We ran r2SCAN with HSE06 band edges on Ho on Sn's site in SnGeO4 (I41md) (in the growth that favours it most) (remark: further charges may be stable) and found that its midgap formation energy is 2.68 eV.
We ran HSE06 hybrid DFT on the (Sr_Hf–Zr_Hf) defect complex in monoclinic HfO2 (remark: the host may rearrange around Sr_Hf–Zr_Hf(+1); the host may rearrange around Sr_Hf(+1)) and found that its binding energy (energy released on pairing) for (Sr_Hf–Zr_Hf)[+1] formed from Sr_Hf[+1] + Zr_Hf[0] is -0.32 eV.